DFT results

crystal & space group & system & theory & remark & result & experiment \\
\hline
Hf3S5Te & - & sheet, +6% biaxial strain in its plane & PBEsol & doubtful & electron affinity 4.81 eV & - \\
4H diamond (carbon) & - & +1.6% uniaxial strain along [0001], other dimensions held & PBEsol & - & ε$_s$ 5.9 & unstrained C (diamond, Fd-3m): static permittivity 5.5 (298 K) \\
alpha-BeI2 & Ibam & - & r2SCAN+D4 & - & calculated smallest direct gap 4.660 eV & - \\
NbWSe4 & - & sheet & PBE+rVV10L & - & density of electronic states g(E) within roughly 0.2 eV on either side of the Fermi level 0.590 states/eV per atom & - \\